Na6Al2AsP3 (space group Cm, no. 8) by PET-OMAD-S+D3(BJ) (machine-learned potential) => ΔH_f -0.5 eV/atom
HfMnCoGe (space group F-43m, no. 216) by GAM => ΔH_f -0.2 eV/atom
CsCaTlF4 (space group I4mm, no. 107) by WC => ΔH_f -2.9 eV/atom
In7AlP8 (space group F-43m) by HSE06 => ΔH_f -0.4 eV/atom
Mo2Sn2PtS10 (space group P-3m1, no. 164) by PBEsol (remark: doubtful: it includes the strain energy of another functional's geometry) => ΔH_f -0.4 eV/atom
ZnGeSb (space group P-3m1, no. 164) by r2SCAN+SOC => ΔH_f 0.1 eV/atom
Al4GaN3O3 (space group Pmm2, no. 25) by MS0 => ΔH_f -2.1 eV/atom
Ag3BiS4 (space group I-42m, no. 121) by r2SCAN => ΔH_f -0.1 eV/atom
In3As2 (space group R-3m, no. 166) by r2SCAN => ΔH_f -0.2 eV/atom
K2SCl6 (space group Fm-3m) by PET-MAD-S 1.6 (machine-learned potential) => ΔH_f -1.2 eV/atom
InAlSe2 (space group C2/m, no. 12) by PBEsol => ΔH_f -0.6 eV/atom
Li2TlAsBr6 (space group R-3, no. 148) by LDA => ΔH_f -1.2 eV/atom
Cr2Ge2STe3 (space group R3m, no. 160) by LDA (remark: doubtful: it includes the strain energy of another functional's geometry) => ΔH_f 0.0 eV/atom
WVRh6 (space group P-6m2) by r2SCAN => ΔH_f -0.4 eV/atom
Pd2AuAl (space group P4/mmm) by LDA => ΔH_f -0.6 eV/atom
Ir2Ni4In2BC (space group I4/mmm, no. 139) by PBEsol => ΔH_f -0.1 eV/atom
VIr (space group P2_1/m, no. 11) by HSE06 (remark: doubtful: it includes the strain energy of another functional's geometry) => ΔH_f -0.5 eV/atom
C15 TiCo2 by MS1 => ΔH_f -0.3 eV/atom
Mg2NiAg (space group P4/mmm, no. 123) by AM05 (remark: doubtful: it includes the strain energy of another functional's geometry) => ΔH_f -0.1 eV/atom
CdHgZn2Se3Te (space group P1) by HSE06 => ΔH_f -0.6 eV/atom
Cd3Mn3Se4Te2 (space group P3m1, no. 156) by LDA (remark: not the ground state; doubtful: it includes the strain energy of another functional's geometry) => ΔH_f -0.1 eV/atom
CoNi2In3 (space group P4/mmm, no. 123) by PET-OMat-S (machine-learned potential) => ΔH_f 0.0 eV/atom
CaYCu4 (space group F-43m) by MACE-MPA-0 (machine-learned potential) => ΔH_f -0.1 eV/atom
AgCu2 (space group I4/mcm, no. 140) by PET-MAD-S 1.6 (machine-learned potential) => ΔH_f 0.4 eV/atom